Computed values

Calculations on the reaction Mo(CO)6 → Mo(CO)5* + CO* at a full inhibitor layer of ethanol (bound by EtOH → C2H5O* + ½ H2; 6.7 per nm²) on clean TiN (100) facet (1.78 nm² cell, gas at 10 Pa) with transition-state theory on rev-vdW-DF2//r²SCAN+rVV10 (remark: not checked against measurements; from a constrained structure, not a true saddle; with estimated vibrations) yield a log10(k_−1/s⁻¹) for the reverse step at 250 °C of 3.2. Calculations on the reaction O-H* + Hf(NEtMe)4 → O-Hf(NEtMe)3* + HNEtMe (Hf(NEtMe)4 = tetrakis(ethylmethylamido)hafnium) at a full inhibitor layer of (dimethylamino)trimethylsilane (bound by SiMe3(NMe2) + H* → SiC3H9* + C2H7N; 2.5 per nm²), less one molecule per cell, on a-HfO2 (6.7 OH/nm²) (1.19 nm² cell, gas at 10 Pa) with transition-state theory on r²SCAN+rVV10 (remark: not checked against measurements; from a constrained structure, not a true saddle; one patch of a glass that a learned potential made; the top may be a constrained point on the way into the layer; with estimated vibrations) yield a log10(k_−1/s⁻¹) for the reverse step at 250 °C of 3.1 and a log10 of the reactive sticking coefficient at 250 °C of -7.0. Calculations on the reaction C4H11O3Si* + H2 → Si(nBu)(OH)3 + H* at a full inhibitor layer of butyltrihydroxysilane (bound by Si(nBu)(OH)3 → SiC4H11O3* + ½ H2; 5.4 per nm²) on bare (111) face of copper (1.48 nm² cell, gas at 10 Pa) with transition-state theory on r²SCAN+rVV10 (remark: this method missed its lab check on layers' densities and losses; may be too slow, as its settled product isn't used; the reference surface relaxed to a lower form; the saddle may be that of another motion; the top comes before the co-reactant splits) yield a log10(k_−1/s⁻¹) for the reverse step at 250 °C of 6.3 and a log10 of the reactive sticking coefficient at 250 °C of -14.4. Calculations on the reaction MoO2Cl2 → MoOCl2* + O* at a full inhibitor layer of aniline (bound by aniline → C6H6N* + ½ H2; 2.7 per nm²) on bare (110) face of tungsten (1.48 nm² cell, gas at 10 Pa) with transition-state theory on optB88-vdW//r²SCAN+rVV10 (remark: not checked against measurements; a higher saddle may lie on the way; from a constrained structure, not a true saddle; other bonds change too; with estimated vibrations) yield a log10(k_−1/s⁻¹) for the reverse step at 400 °C of 12.1 and a base-10 logarithm of the per-site forward rate in s⁻¹ at 400 °C, assuming no reverse reaction of 4.2. Calculations on the reaction PC4H11O3* + PC4H10O3* → P2C8H19O5* + H2O* at a full inhibitor layer of butylphosphonic acid (bound by BuPO3H2 → PC4H10O3* + ½ H2; 5.7 per nm²) on bare Ru(0001) (1.57 nm² cell) with transition-state theory on r²SCAN+rVV10 (remark: this method missed its lab check on layers' densities and losses; a lower path may exist; other bonds change too; the products may lie far above their lowest places; with estimated vibrations) yield a log10(k_−1/s⁻¹) for the reverse step at 250 °C of 5.6.